Computed values

formula & space group & theory & distance from the electrons' edge to the other spin's [eV] & electrons' distance to the next band at their edge [eV] & holes' least distance to the next band, among the states near their edge [eV] & hole mass in the lightest direction [mₑ] & hole mass in the heaviest direction [mₑ] & distance from the holes' edge to the other spin's [eV] \\
\hline
CuAu-ordered InAlAs$_{2}$ & P$\bar{4}$m2 & a calculation of effective masses (r2SCAN on HSE06's structure, without spin-orbit coupling) & 0.00 & 0.84 & 0.00 & 0.37 & 0.50 & 0.00 \\